Computed values

Q: What does hybrid DFT (HSE06) give for monoclinic N5Sc4Y(1 0 0) in C2/m (14.1 Å film)?
A: The valence band maximum below the vacuum level is 4.3 eV.

Q: What does HSE06@PBE give for orthorhombic As4Sr3(0 1 0) in Fdd2 (13.3 Å film)?
A: The conduction band minimum below the vacuum level is 2.5 eV.

Q: What does WC give for the (11-20) surface of Pb3C2Ge in P3m1 (3.9 Å film) (remark: doubtful)?
A: The E_vac − EF is 4.2 eV.

Q: What does revPBE+D3 give for I_Te (site 4 of 6) in triclinic BiGa2SbTe6 in P1 (1 in 18)?
A: The computed gap between the highest occupied and lowest unoccupied levels is 0.000 eV.

Task: estimate the SCAN result for Al_Ge (next to 2 Ge, 2 Pd and 4 Pt) in monoclinic Ge2PdPt3Si2 in Pm (25% Al).
Answer: density of states within about 0.4 eV of the Fermi energy 0.232 states/eV per atom

Task: estimate the DFT (PBE) result for orthorhombic As2Ga3InP2 in Fmm2.
Answer: G_Hill 39.99 GPa, Hill Young's modulus EH 99.33 GPa, mixing energy relative to In2PAs and Ga2PAs in the P-4m2 structure 11.92 meV/atom, Hill-averaged Poisson ratio 0.242, Vickers hardness HV from an empirical formula 6.039 GPa and longitudinal sound velocity vl (polycrystalline) 4.988 km/s

Task: estimate the RPBE result for orthorhombic Se4SnZr(1 1 0) in Imma (10.9 Å film).
Answer: valence band maximum below the vacuum level 5.7 eV

Task: estimate the DFT (PBEsol) result for tetragonal N2OTi2Zr(1 1 0) in I4mm (8.7 Å film).
Answer: surface energy 1.2 J m-2

Q: What does SevenNet-l3i5 (machine-learned potential) give for Br_Te (site 4 of 5) in trigonal Cd5SeTe5Zn in P3m1 (1 in 15)?
A: The substitutional energy is -0.5 eV.

Task: estimate the DFT (PBE) result for a (0 0 1)-oriented surface of low cristobalite (silicon dioxide) (8.8 Å film).
Answer: valence band maximum below the vacuum level 8.1 eV
Experiment gives SiO2 (amorphous) an ionisation energy of 9.4 eV.

Q: What does revPBE give for hcp palladium(10-10) in P63/mmc (4.8 Å film)?
A: The density of states within about 0.2 eV of the Fermi energy is 1.904 states/eV per atom.

Q: What does DFT (PBE) give for trigonal In6PSb5(10-10) in P-3m1 (7.3 Å film)?
A: The mean nearest-neighbour distance is 2.877 Å, the vertical distance between the film's topmost and bottommost nuclei is 7.752 Å and the closest atom–atom distance is 2.613 Å.

Task: estimate the PET-OMat-S (machine-learned potential) result for monoclinic HfO4W in P21/c.
Answer: V/N 13 Å3/atom

Task: estimate the optB86b-vdW result for Y2STe2 in Amm2.
Answer: V/N 33 Å3/atom

Task: estimate the DFT-LDA result for an ultrathin sheet of monoclinic Ga3S2Se in C2/m (2 layers).
Answer: valence band maximum below the vacuum level 5.8 eV

Q: What does DFT (PBEsol) give for a boron-on-zinc substitution (next to 1 S and 3 Te) in Zn₄SSeTe₂ in P3m1 (1 in 16) (remark: doubtful: the moment doesn't fit the electron count, so bands are partly filled on this k-mesh)?
A: The computed max. energy gap near EF is 0.756 eV and the computed gap between the highest occupied and lowest unoccupied levels is 0.000 eV.

Q: What does DFT-LDA give for neutral V_Rh in cubic MgO8Rh4Zn in F-43m (28-atom cell) (remark: doubtful)?
A: The total magnetization of the cell is 0.002 μ_B and the largest on-site spin moment is 0.000 μ_B.

Q: What does PET-OMat-S (machine-learned potential) give for monoclinic C2Ni6ScTe2 in Pm?
A: The formation energy from the elements is 0.0 eV per atom.

Q: What does DFT (PBE) give for MnP-type nickel germanide(0 1 0) (5.2 Å film)?
A: The E_vac − EF is 4.3 eV.

Task: estimate the DFT (PBEsol) result for Ag2InGaTe4 in I-4.
Answer: incompressibility 47 GPa

Q: What does MACE-MPA-0+D3(BJ) (machine-learned potential) give for ScSbSe2Te in R3m?
A: The formation energy from the elements is -0.9 eV per atom.

Task: estimate the PBE+D3(BJ) result for a sheet of Sc2Te3 in R-3m (1 layer).
Answer: conduction band minimum below the vacuum level 4.8 eV

Q: What does PET-MAD-S 1.6 (machine-learned potential) give for a neutral F interstitial in GaAl5PAs5 in Pm (24-atom cell, from the pure elements)?
A: The energy of formation is -2.6 eV.

Q: What does rev-vdW-DF2 give for neutral Se_Mo (next to 6 Se) in hexagonal MoSeTe in P-6m2 (24-atom cell)?
A: The computed max. energy gap near EF is 0.320 eV and the computed gap between the highest occupied and lowest unoccupied levels is 0.000 eV.

Q: What does DFT (PBE) give for As_Se in trigonal lanthanum oxyselenide in P-3m1 (1 in 6)?
A: The a-axis lattice constant is 4.089 Å, the unit cell dimension c is 7.244 Å, the ⟨d⟩ from the doped site to its 6 NNs is 3.172 Å and the change in average atomic volume is 0.429 %.

Q: What does DFT (PBE) give for neutral V_Ni (next to 2 Co, 8 Fe and 2 Ni) in orthorhombic CoFe4Ni3 in Cmmm (32-atom cell, from the pure elements)?
A: The energy of formation is 2.0 eV.

Task: estimate the PW91 result for MgO in Fm-3m.
Answer: incompressibility 152 GPa
In experiments on MgO (Fm-3m), the bulk modulus is 163 GPa (periclase, adiabatic).

Task: estimate the DFT (PBE) result for rhombohedral Pb4S2Se3Sn in R-3m.
Answer: computed VBM–CBM gap 0.3 eV

Q: What does SevenNet-l3i5 (machine-learned potential) give for hcp cobalt(10-10) in P63/mmc (13.0 Å film)?
A: The surface energy is 2.0 J m-2.
Experiment gives Co (β (HCP), P63/mmc) a mean surface energy of 2.1 J/m².

Q: What does DFT (PBEsol) give for trigonal C2Na2Pd(11-20) in P-3m1 (6.7 Å film)?
A: The conduction band minimum below the vacuum level is 3.5 eV.

Q: What does DFT-LDA give for the (010) surface of CoNiB2 in Amm2 (5.8 Å film) (remark: doubtful: it includes the strain energy of another functional's geometry)?
A: The surface energy is 3.4 J m-2.

Task: estimate the DFT (PBEsol) result for a (110) slab of CaCd2La (about 11 Å thick, with Sc for the outermost Ca).
Answer: density of states within about 0.2 eV of the Fermi energy 1.061 states/eV per atom